At the ωB97M-V//r2SCAN+rVV10 level, the reaction SiH2(g) + Cl* → SiH2Cl* (insertion in a surface bond) at a surface Ge atom next to Ge on Cl-covered Si(001)-2×1 (2.36 nm² cell) (remark: not checked against measurements; a lower path may exist) shows an energy barrier measured from the adsorbed state of 0.03 eV and an activation energy for the back reaction of 1.48 eV. At the ωB97M-V//r2SCAN+rVV10 level, the reaction N-H* + MoO2Cl2 → N-MoO2Cl* + HCl (first ligand exchange) on AlN(10-10) surface terminated by one NH2 per top-layer Al and one H per top-layer N (0.93 nm² cell) (remark: r2SCAN+rVV10 missed its lab check on barriers; a lower path may exist) shows an energy barrier measured from the adsorbed state of 0.87 eV, a TS energy vs. separated reactants of -0.81 eV, a reverse activation energy from the adsorbed products of 0.56 eV and an energetic span δE, max(Ej − Ei) with state j after state i, desorption included of 1.42 eV. At the rev-vdW-DF2//r2SCAN+rVV10 level, the etch step (*O)SiF3 + COF2(g) → *OCOF + SiF4(g) (COF2 breaking the last Si-O back bond; once the site has reacted with 1 HF) on hydroxylated α-quartz SiO2(0001) (9.7 geminal silanols/nm²) (1.44 nm² cell) (remark: r2SCAN+rVV10 missed its lab check on barriers) shows an activation energy Ea with respect to the adsorbed reactant state of 2.76 eV, an ETS (relative to separated reactants) of 2.55 eV and a reverse activation energy relative to the adsorbed products of 2.61 eV. At the r2SCAN+rVV10 level, the reaction Hf(NEtMe)4 → Hf(NEtMe)3* + NEtMe* (dissociative adsorption) on clean (0001) surface of the α polymorph of Al2O3 (1.37 nm² cell) (remark: this method missed its lab check on barriers; the saddle may be that of another motion) shows an energy barrier measured from the adsorbed state of 0.55 eV, a TS energy vs. separated reactants of -5.66 eV and an activation energy for the back reaction of 0.08 eV. According to ωB97M-V//r2SCAN+rVV10, the reaction O-H* + HfCl4 → O-HfCl3* + HCl on (2×1)-reconstructed Si(100) with each dimer capped by one OH and one H (OH groups all on the same side of the row) (1.18 nm² cell) (remark: r2SCAN+rVV10 missed its lab check on barriers) has a reaction barrier from the adsorbed state of 0.80 eV and an apparent activation energy relative to the separated reactants of -0.64 eV. According to RPBE//r2SCAN+rVV10, the etch step *PtCl2 + *Cl → PtCl3(g) (the Pt is an adatom, and takes Cl from the terrace) on Pt(111) at a terrace loading of 5.6 Cl/nm² (1.07 nm² cell) (remark: not checked against measurements; its electronic state is in doubt) has an activation energy barrier of 0.43 eV and a reverse activation energy from the adsorbed products of 0.78 eV. According to r2SCAN+rVV10, the reaction N-H* + Hf(OiPr)4 → N-Hf(OiPr)3* + iPrOH (Hf(OiPr)4 = tetraisopropoxohafnium) at a full inhibitor layer of acetylacetone (enol) (bound by Hacac + NH2* → C5H7O2* + NH3; 3.4 per nm²), less one molecule per cell, on amorphous Si3N4 with 4.3 NH2 and 4.3 NH per nm² (1.16 nm² cell) (remark: not checked against measurements; crowded by its periodic images; from a constrained structure, not a true saddle; its edge-sharing tetrahedra may be unusually reactive; one patch of a glass that a learned potential made; the slab has a lower form) has a reaction barrier from the adsorbed state of 2.72 eV. According to HSE06-D3(BJ)//r2SCAN+rVV10, the etch step *HfCl3 + *O + HF(g) + H2O(g) → *HfCl3-F + *O-H + H2O(g) (HF splitting its H-F bond over HfCl3 and O, with H2O as the proton's relay) on chlorinated m-HfO2(-111), terminal Cl 2.3 nm⁻², bridging Cl 6.9 nm⁻² (1.31 nm² cell) (remark: not checked against measurements; a barrierless path may exist; a higher saddle may lie on the way; a lower path may exist; includes the strain of a crowded layer; the products lie above the transition state; the saddle covers only a later part of the step) has a forward activation energy, relative to the initial state (IS) of 1.14 eV and an ETS relative to the separated reactants of 0.26 eV. At the ωB97M-V//r2SCAN+rVV10 level, the ligand transfer F* + AlCl(CH3)2 → Cl* + AlF(CH3)2, which hands Cl to a top Ga atom (originally bonded to 3 F and 2 O; already with 2 Cl in place of as many F) on fluorine-passivated β-Ga2O3(010) with 11.6 fluorine atoms per nm² (1.37 nm² cell) (remark: r2SCAN+rVV10 missed its lab check on barriers; a higher saddle may lie on the way; the surface is metastable, as it has a lower form) shows an energy barrier from the adsorbed state of 0.67 eV and an ETS relative to the separated reactants of -1.49 eV. According to r2SCAN+rVV10, the etch step CHF3(g) → CHF (on 3 Ti) + 2 F (each on 3 Ti) (CHF3 breaking its C-F bond) on clean Ti(0001) (1.19 nm² cell) (remark: not checked against measurements; r2SCAN+rVV10's magnetism here may be an artefact) has an energy barrier from the adsorbed state of 0.63 eV, an ETS relative to the separated reactants of 0.44 eV, an energy barrier for the back reaction of 7.33 eV and an overall activation barrier (maximum energy increase from any state to a subsequent one) of 0.63 eV. At the optB88-vdW//r2SCAN+rVV10 level, the reaction O-H* + MoCp2H2 → O-MoH(C5H5)2* + H2 (MoCp2H2 = bis(cyclopentadienyl)dihydridomolybdenum) on TiN(111) ending in a complete oxygen layer at the would-be nitrogen sites, with every third O atom bonded to H (0.93 nm² cell) (remark: r2SCAN+rVV10 missed its lab check on barriers; from a constrained structure, not a true saddle) shows a reaction barrier from the adsorbed state of 1.06 eV and an apparent activation energy relative to the separated reactants of -0.12 eV. At the rev-vdW-DF2 on r2SCAN+rVV10 geometries level, the reaction P=O + NH3 → P(NH2)-OH of one molecule with one P=O bond in BPSG oxide with atomic ratios B/Si = 3/14 and P/Si = 2/14 (simulation cell Si28B6P4O75) (at one 1.45 Å bond picked as typical, with the attacked P bonded to O at 1.45, O at 1.56, O at 1.56 and O at 1.58 Å, and the double bond's O to 1 P) (remark: barely checked against measurements; the glass is a bond-switching model; other bonds change too; probably about 0.2 eV too low, to judge by coupled cluster on molecules; includes the molecule's move from another atom, where it may react more easily) shows a transition-state energy above the molecule's lowest state beside the bond of 1.31 eV. According to HSE06-D3(BJ)//r2SCAN+rVV10, the reaction Mo(CO)5* + H2 → Mo(CO)5(H2) (which leaves the surface) on Cu2O(100) with 5.6 bridging OH per nm² (a model of copper's native oxide), carrying the product of Mo(CO)6 → Mo(CO)5* + CO (1.43 nm² cell) (remark: not checked against measurements) has a reaction barrier from the adsorbed state of 0.82 eV, an apparent activation energy relative to the separated reactants of 0.71 eV and a ΔEr for forming the adsorbed products from the non-interacting reactants of 0.36 eV. At the rev-vdW-DF2//r2SCAN+rVV10 level, the etch step *WF2 + *F → WF3(g) (the W is an adatom, and takes F from the terrace) on W(110) with 3.5 F per nm² on its terrace (1.13 nm² cell) (remark: not checked against measurements; a higher saddle may lie on the way; a lower path may exist) shows an activation energy barrier of 0.96 eV and a reverse activation energy from the adsorbed products of 0.06 eV. According to r2SCAN+rVV10, the reaction [C4H8S]H* + RuO4 → [C4H8S]ORuO2(OH)* at a full inhibitor layer of butanethiol (bound by BuSH → C4H9S* + ½ H2; 5.7 per nm²) on clean Ru(0001) (1.57 nm² cell) (remark: not checked against measurements; the adsorbed precursor is ionized, so this holds only at about one per cell) has a reaction barrier from the adsorbed state of 1.36 eV. At the r2SCAN+rVV10 level, the reaction Si-N + H2S → Si-SH + H-N of one molecule with one Si-N bond in hydrogenated amorphous silicon nitride (a-SiN:H, 20 at.% H, Si44N62H26 supercell) (at the bond with the lowest transition state found) (remark: barely checked against measurements; the glass is a bond-switching model; probably about 0.2 eV too low, to judge by coupled cluster on molecules) shows a transition-state energy above the molecule's lowest state beside the bond of 0.18 eV. At the HSE06-D3(BJ)//r2SCAN+rVV10 level, the reaction As (second layer) + Ge (top layer) → As (top layer) + Ge (second layer) (direct exchange between the top two layers; the two bonded atoms swap places directly, with no adatom or vacancy to help) on clean Si(001)-2×1 terminated by a monolayer of Ge (2.36 nm² cell) (remark: not checked against measurements; its electronic state is in doubt) shows a barrier height of 1.69 eV and an activation energy for the back reaction of 2.18 eV. According to rev-vdW-DF2//r2SCAN+rVV10, the reaction WCl5 → WCl4* + Cl* on clean Co(0001) (0.84 nm² cell) (remark: r2SCAN+rVV10 missed its lab check on barriers; its electronic state is in doubt) has a reaction barrier from the adsorbed state of 0.13 eV. According to r2SCAN+rVV10, the reaction HfCl4 → HfCl3* + Cl* on clean Ir(111) (1.02 nm² cell) (remark: this method missed its lab check on barriers) has a reaction barrier from the adsorbed state of 0.51 eV and an apparent activation energy relative to the separated reactants of -1.78 eV. At the rev-vdW-DF2//r2SCAN+rVV10 level, the reaction O-H* + MoCl5 → O-MoCl4* + HCl at a full inhibitor layer of butanethiol (bound by BuSH + OH* → C4H9S* + H2O; 3.1 per nm²) on amorphous Ta2O5 with 4.7×10¹⁴ OH/cm² (1.27 nm² cell) (remark: not checked against measurements; from a constrained structure, not a true saddle; one patch of a glass that a learned potential made; the reference layer relaxed to a lower form; the slab has a lower form) shows a reaction barrier from the adsorbed state of 1.32 eV. At the rev-vdW-DF2//r2SCAN+rVV10 level, the reaction AlMe3 → C3H8Al* + H* (by C-H scission; AlMe3 = trimethylaluminium) on clean Mo(110) (1.12 nm² cell) (remark: r2SCAN+rVV10 missed its lab check on barriers; a lower path may exist; a lower, reacted state exists) shows a reaction barrier from the adsorbed state of 0.49 eV. At the HSE06-D3(BJ)//r2SCAN+rVV10 level, the reaction N (adatom) + As (top layer) → N (top layer) + As (adatom) (an adatom's exchange into the top layer) on clean (110) surface of AlAs (1.36 nm² cell) (remark: not checked against measurements; a lower path may exist) shows a barrier height of 0.26 eV and an activation energy for the back reaction of 1.33 eV. At the r2SCAN+rVV10 level, the reaction C2H4(g) → C2H4* (addition to dangling bonds; one C atom bonds to each site) at the two atoms of one dimer (bare Ge and bare Ge) on otherwise H-saturated Ge(001)(2×1) (2.56 nm² cell) (remark: this method missed its lab check on barriers) shows an energy barrier measured from the adsorbed state of 0.27 eV, a TS energy vs. separated reactants of -0.41 eV and an activation energy for the back reaction of 1.14 eV. At the PBE0-D3(BJ) on r2SCAN+rVV10 geometries level, the reaction Si-CH3 + H2O → Si-OH + CH4 of one molecule with one Si-CH3 bond in porous organosilicate glass (SiCOH) with two methyl groups to three Si (modelled as Si27C18O45H54) (at the bond with the lowest transition state found) (remark: barely checked against measurements; the glass is a bond-switching model; probably about 0.2 eV too low, to judge by coupled cluster on molecules) shows a transition-state energy above the molecule's lowest state beside the bond of 2.00 eV. According to HSE06-D3(BJ)//r2SCAN+rVV10, the reaction O-H* + AlEt3 → O-AlEt2* + C2H6 (first ligand exchange) on hydroxylated monoclinic ZrO2(001), with 7.5 bridging OH per nm² (1.07 nm² cell) (remark: r2SCAN+rVV10 missed its lab check on barriers) has an energy barrier measured from the adsorbed state of 0.34 eV, a TS energy vs. separated reactants of -1.71 eV, a reverse activation energy from the adsorbed products of 1.24 eV and an energetic span δE, max(Ej − Ei) with state j after state i, desorption included of 0.37 eV. At the rev-vdW-DF2//r2SCAN+rVV10 level, the reaction AsH3(g) → AsH2* + H* (dissociative adsorption) at the two atoms of one dimer (bare Si and bare Si) on clean Si(001)-2×1, with one Sn atom just under the site (2.36 nm² cell) (remark: r2SCAN+rVV10 missed its lab check on barriers; the adsorbed state is at another site) shows an energy barrier measured from the adsorbed state of 0.60 eV.